Computed values

Sr2Pd2In3 [C2/m], (001) surface, 20.9 Å film | PET-MAD-S 1.6 (machine-learned potential) | surface energy 0.93 J/m2
LiFeO3 [P1] | GGA-PBEsol (remark: not the ground state) | largest spin moment on one atom 2.146 μB